DFT results

Within r2SCAN meta-GGA, Ac(HF)(BF4)2F (P2_1/m, monoclinic) is found to have an energy above the convex hull of 0.0 meV/atom, a cohesive energy (E_coh) of 5.25 eV per atom, a calculated density of 3.86 g/cm³ and a ΔEf with SOC of -3.316 eV per atom.
Within r2SCAN meta-GGA, Sr2AuO2F (R-3m, rhombohedral) is found to have a mn* parallel to the (001) plane of 0.51 m_e and a me* along c of 4.9 m_e.
SrAgGa2Al (I-4m2) was studied in r2SCAN meta-GGA, where its product of resistivity and electron mean free path along the least favourable axis equals 16.1 ×10⁻¹⁶ Ω m².
Within r2SCAN meta-GGA, ZrCo6Ge6 (Immm) is found to have a product of resistivity and electron mean free path along the least favourable axis of 48.2 ×10⁻¹⁶ Ω m².
Mn2S3 (dimanganese trisulfide) (C2/m, monoclinic) was studied in r2SCAN meta-GGA, where its product of resistivity and electron mean free path along the least favourable axis equals 54.4 ×10⁻¹⁶ Ω m² and its transport spin polarization equals 100 %.
SrRuVO6 (P3, trigonal) was studied in r2SCAN shifted to the HSE06 gap, where its ordinary index no at 589 nm (E ⊥ c) equals 2.67 and its c-axis refractive index at 589 nm equals 2.16.
BaPt2In (R-3m, rhombohedral) was studied in r2SCAN meta-GGA, where its ΔEf equals -0.79 eV per atom.
LaRhPdSnSb (P4/nmm, tetragonal) was studied in r2SCAN meta-GGA, where its ΔEf equals -0.95 eV per atom.
Ti5Ru4Au (P4/mmm) was studied in r2SCAN meta-GGA, where its reflectivity at 450 nm equals 59 %, its reflectivity at 550 nm equals 56 %, its reflectivity at 633 nm equals 55 % and its reflectivity at 650 nm equals 54 %.
Within r2SCAN+rVV10, Sr2AlGeP (P2_1/m, monoclinic) is found to have a hole effective mass along b of 0.10 m_e, an effective mass of holes at 7° to the c-axis of 0.82 m_e and a hole eff. mass (7° from bc-plane normal) of 2.0 m_e.
Ag3AlF6 (silver hexafluoroaluminate) (P2_1/c, monoclinic) was studied in r2SCAN meta-GGA, where its elastic shear modulus equals 8.3 GPa, its elastic modulus (E) equals 24.0 GPa, its Poisson ratio equals 0.44, its calculated density equals 5.83 g/cm³, its modulus of hydrostatic compression equals 60.6 GPa and its Ranganathan–Ostoja-Starzewski anisotropy index equals 2.2.
Sc2Mo (C2/m, monoclinic) was studied in r2SCAN meta-GGA, where its bulk modulus equals 81 GPa.
Within r2SCAN meta-GGA, HgPu(PO4)2 (C2/m, monoclinic) is found to have a magnetisation μ0M of 0.25 T.
Ti3NiPt2Ga2Al (Amm2) was studied in r2SCAN meta-GGA, where its Bader volume averaged over Ti sites equals 10.1 Å^3, its Bader volume averaged over Ni sites equals 17.6 Å^3, its Bader volume averaged over Pt sites equals 24.1 Å^3, its Bader volume averaged over Ga sites equals 15.0 Å^3 and its Bader volume averaged over Al sites equals 8.0 Å^3.
La2Pd6Sn (P-3m1) was studied in r2SCAN meta-GGA, where its interband contribution to ε2 at 0.5 eV equals 71, its interband contribution to ε2 at 0.75 eV equals 30, its interband contribution to ε2 at 1 eV equals 21, its interband contribution to ε2 at 1.25 eV equals 20, its interband contribution to ε2 at 1.5 eV equals 19 and its interband contribution to ε2 at 2 eV equals 21.
Ba2Pt7Al12 (P-6, hexagonal) was studied in r2SCAN meta-GGA (remark: metallic, and in good metals electrons carry most of the heat), where its bulk/shear modulus ratio equals 2.60, its longitudinal speed of sound equals 4.48 km s⁻¹, its transverse sound velocity equals 2.26 km s⁻¹, its Debye sound velocity vD equals 2.53 km s⁻¹, its T_Debye equals 288 K and its lower limit of lattice thermal conductivity equals 0.73 W/(m·K).
C4H10CoKN2O7 (P2/c, monoclinic) was studied in r2SCAN+U+rVV10, where its ΔEf equals -0.90 eV per atom.
IrGaB (Cmcm, orthorhombic) was studied in r2SCAN meta-GGA, where its interband contribution to ε2 at 3 eV equals 16 and its interband contribution to ε2 at 5 eV equals 13.
Sc4Mn2Ga3C3 (C2/c, monoclinic) was studied in r2SCAN meta-GGA, where its centroid of the occupied Ga 4p PDOS (EF = 0) equals -2.54 eV, its electron occupation of the 2p subshell per carbon atom equals 3.4 and its centroid of the occupied C 2p PDOS (EF = 0) equals -2.69 eV.
Within r2SCAN meta-GGA, Rb2In2(Te4O10)(TeO3)2 (P-1, triclinic) is found to have a second-order elastic constant C44 of 18.0 GPa, a second-order elastic constant C55 of 29.3 GPa, a second-order elastic constant C66 of 13.1 GPa, a second-order elastic constant C14 of -4.2 GPa, a second-order elastic constant C15 of 0.5 GPa and a second-order elastic constant C16 of 5.2 GPa.
Within r2SCAN meta-GGA, Nd(ClO4)3 (P63/m) is found to have an energy separation between the two highest valence bands of 0.00 eV.
Within r2SCAN meta-GGA, HfMnCo2 (P4/mmm, tetragonal) is found to have a ΔEf of -0.33 eV per atom.
Mg4Pd2CuAg (R-3m, rhombohedral) was studied in r2SCAN meta-GGA, where its electron occupation of the 4d subshell per palladium atom equals 9.7, its centroid of the occupied Pd 4d PDOS (EF = 0) equals -3.14 eV, its electron occupation of the 3d subshell per copper atom equals 9.9, its centroid of the occupied Cu 3d PDOS (EF = 0) equals -3.02 eV, its electron occupation of the 4d subshell per silver atom equals 9.9 and its centroid of the occupied Ag 4d PDOS (EF = 0) equals -5.55 eV.
Er4Ir7Ge6 (Im-3m, cubic) was studied in r2SCAN meta-GGA, where its bulk modulus equals 179 GPa.